When C2H6KN4O4P in Fdd2 is calculated with r²SCAN+rVV10 (remark: without LO-TO splitting), the highest optical phonon frequency at Γ is 3570 1/cm. When KEuSiS4 in P21 is calculated with DFT-r2SCAN (remark: without LO-TO splitting), the highest optical phonon frequency at Γ is 536 1/cm. When MgZr3N4 in I4/mmm is calculated with DFT-r2SCAN (remark: without LO-TO splitting), the highest optical phonon frequency at Γ is 548 1/cm. When Sc2AlVO6 in R3 is calculated with r²SCAN+U (remark: without LO-TO splitting), the highest optical phonon frequency at Γ is 694 1/cm. We ran DFT-r2SCAN on NaMg(SO4)F in C2/c (remark: without LO-TO splitting) and found that its highest optical phonon frequency at Γ is 1167 1/cm. When AgCuCrF6 in C2/c is calculated with r²SCAN+U (remark: without LO-TO splitting), the highest optical phonon frequency at Γ is 579 1/cm. When LiEuTiO4 in Pbcm is calculated with DFT-r2SCAN (remark: has imaginary modes; without LO-TO splitting), the highest optical phonon frequency at Γ is 857 1/cm. We ran DFT-r2SCAN on Na2ZnV2O7 in P-421m (remark: has imaginary modes; without LO-TO splitting) and found that its highest optical phonon frequency at Γ is 942 1/cm. We ran r²SCAN+rVV10 on BaAgAuGeSe4 in C2 (remark: without LO-TO splitting) and found that its highest optical phonon frequency at Γ is 282 1/cm. When FeNbS5 in P21/m is calculated with r²SCAN+rVV10 (remark: without LO-TO splitting), the highest optical phonon frequency at Γ is 527 1/cm. When Ag6SbAsS6 in R3 is calculated with DFT-r2SCAN (remark: without LO-TO splitting), the highest optical phonon frequency at Γ is 359 1/cm. When Sc6Rh7Al16 in Fm-3m is calculated with DFT-r2SCAN (remark: without LO-TO splitting), the highest optical phonon frequency at Γ is 388 1/cm. We ran r²SCAN+rVV10 on C5H6BiCl4N in Cc (remark: without LO-TO splitting) and found that its highest optical phonon frequency at Γ is 3372 1/cm. We ran DFT-r2SCAN on MnScGaS4 in Pnma (remark: without LO-TO splitting) and found that its highest optical phonon frequency at Γ is 404 1/cm. We ran DFT-r2SCAN on ZnGaAlO4 in Imma (remark: without LO-TO splitting) and found that its highest optical phonon frequency at Γ is 741 1/cm. We ran r²SCAN+U on Ag5Ni2F12 in C2/m (remark: without LO-TO splitting) and found that its highest optical phonon frequency at Γ is 443 1/cm.